First-principles data

Task: estimate the r2SCAN result for an O atom (of a hydroxyl; neighbours Zn at 1.98 Å (which has 4 O), In at 2.15 Å (5 O), In at 2.49 Å (6 O); H at 1.020 Å; 1.02 Å from the defect) at interstitial H (charge +1; as a hydroxyl; nearest metals Zn at 2.3 Å, Ga at 2.5 Å, In at 2.6 Å, Zn at 2.8 Å and In at 2.9 Å) in InGaZnO₄ (amorphous, low density, 5.53 g/cm³) (remark: such values missed their lab check; a learned potential made the glass).
Answer: NQCC C_Q for ¹⁷O -3.21 MHz and quadrupolar asymmetry parameter η_Q 0.83